amorphous In-Ga-Zn-O (In:Ga:Zn = 3:2:1), Ga atom (with a share of the trapped electrons; neighbours O at 1.88, 1.92, 1.93 and 2.19 Å; nearest metal In at 2.85 Å; 1.76 Å from the defect) at an O vacancy holding one H (charge -1; as H on metal; the missing O was bonded to 1 In, 1 Ga and 1 Zn; nearest metals In at 1.7 Å, Ga at 1.8 Å, Ga at 2.7 Å, Ga at 3.1 Å and In at 3.7 Å) by r²SCAN (remark: not checked against measurements; a learned potential made the glass; metals trap two of the electrons, and in HSE06 such forms are almost never as stable as charge +1; includes a lasting rearrangement of the glass; without the cell's charged background, about 0.2 eV higher per unit of positive charge; with the core hole its sign may differ) -> initial-state Ga 1s binding-energy shift (relative to its element's mean in the defect-free film) 0.09 eV, initial-state Ga 1s binding-energy shift (relative to the same atom without the defect) 0.26 eV
amorphous oxide of Ga and Zn in the atomic ratio 1:5, Ga atom (bonded to 4 O; 3.84 Å from the defect) at interstitial H (charge -1; as H on metal; nearest metals Zn at 1.7 Å, Zn at 2.0 Å, Zn at 2.4 Å, Zn at 2.5 Å and Zn at 2.9 Å) by r²SCAN (remark: not checked against measurements; a learned potential made the glass; usually not the lowest form at this charge; without the cell's charged background, about 0.2 eV higher per unit of positive charge; with the core hole its sign may differ) -> initial-state Ga 1s binding-energy shift (relative to its element's mean in the defect-free film) -0.10 eV, initial-state Ga 1s binding-energy shift (relative to the same atom without the defect) 0.06 eV
amorphous In-Ga-Zn-O (In:Ga:Zn = 1:4:1), Ga atom (bonded to 5 O; 2.42 Å from the defect) at interstitial H (charge -1; as a hydroxyl; nearest metals Ga at 2.4 Å, Ga at 2.5 Å, In at 2.5 Å, Ga at 3.3 Å and Ga at 3.5 Å) by r²SCAN (remark: not checked against measurements; a learned potential made the glass; the structure isn't a minimum in HSE06; metals trap two of the electrons, and in HSE06 such forms are almost never as stable as charge +1; includes a lasting rearrangement of the glass; without the cell's charged background, about 0.2 eV higher per unit of positive charge; with the core hole its sign may differ) -> initial-state Ga 1s binding-energy shift (relative to its element's mean in the defect-free film) 0.02 eV, initial-state Ga 1s binding-energy shift (relative to the same atom without the defect) 0.24 eV
amorphous In-Ga-Zn-O (In:Ga:Zn = 2:1:2), Ga atom (bonded to 5 O; 3.89 Å from the defect) at an O vacancy (charge 0; the missing O was bonded to 2 In and 1 Zn; nearest metals In at 1.9 Å, Zn at 2.3 Å, Zn at 2.6 Å, In at 2.7 Å and Zn at 3.2 Å) by r²SCAN (remark: not checked against measurements; a learned potential made the glass; it may ionize in a larger cell; with the core hole its sign may differ) -> initial-state Ga 1s binding-energy shift (relative to its element's mean in the defect-free film) -0.30 eV, initial-state Ga 1s binding-energy shift (relative to the same atom without the defect) -0.15 eV
amorphous oxide of Ga and Zn in the atomic ratio 5:1, Ga atom (bonded to 5 O; 2.95 Å from the defect) at an O vacancy with one H 2.9 Å away (charge -1; as H on metal; the missing O was bonded to 3 Ga; the metals nearest to the vacant site are Ga at 1.5 Å, Ga at 1.6 Å, Ga at 2.1 Å, Ga at 3.1 Å and Ga at 3.5 Å) by r²SCAN (remark: not checked against measurements; a learned potential made the glass; metals trap two of the electrons; without the cell's charged background, about 0.2 eV higher per unit of positive charge; with the core hole its sign may differ) -> initial-state Ga 1s binding-energy shift (relative to its element's mean in the defect-free film) -0.14 eV, initial-state Ga 1s binding-energy shift (relative to the same atom without the defect) -0.01 eV
amorphous In-Ga-Zn oxide (In:Ga:Zn = 2:3:1), Ga atom (bonded to 4 O; to 5 O without the defect; 2.80 Å from the defect) at an O vacancy (charge 0; the missing O was bonded to 1 In and 2 Ga; nearest metals Ga at 1.6 Å, In at 1.7 Å, Ga at 2.8 Å, Ga at 3.2 Å and Ga at 3.6 Å) by r²SCAN (remark: not checked against measurements; a learned potential made the glass; includes a lasting rearrangement of the glass; with the core hole its sign may differ) -> initial-state Ga 1s binding-energy shift (relative to its element's mean in the defect-free film) 0.32 eV, initial-state Ga 1s binding-energy shift (relative to the same atom without the defect) 0.06 eV
amorphous oxide of In and Ga in the atomic ratio 1:2, Ga atom (neighbours O at 1.86, 1.92, 2.11 and 2.25 Å; H at 1.53 Å; nearest metal Ga at 2.85 Å; 1.53 Å from the defect) at an O vacancy holding two H (charge 0; as two H on metals; the missing O was bonded to 2 In and 1 Ga; nearest metals Ga at 1.9 Å, Ga at 2.7 Å, In at 2.9 Å, Ga at 3.2 Å and In at 3.3 Å) by r²SCAN (remark: not checked against measurements; a learned potential made the glass; with the core hole its sign may differ) -> initial-state Ga 1s binding-energy shift (relative to its element's mean in the defect-free film) 0.14 eV, initial-state Ga 1s binding-energy shift (relative to the same atom without the defect) -0.17 eV
amorphous In-Ga oxide (In:Ga = 1:1), Ga atom (bonded to 4 O; to 5 O without the defect; 2.31 Å from the defect) at an O vacancy (charge +2; the missing O was bonded to 3 In and 1 Ga; nearest metals In at 2.0 Å, In at 2.1 Å, Ga at 2.3 Å, In at 2.5 Å and Ga at 3.3 Å) by r²SCAN (remark: not checked against measurements; a learned potential made the glass; without the cell's charged background, about 0.2 eV higher per unit of positive charge; with the core hole its sign may differ) -> initial-state Ga 1s binding-energy shift (relative to its element's mean in the defect-free film) 0.50 eV, initial-state Ga 1s binding-energy shift (relative to the same atom without the defect) 0.35 eV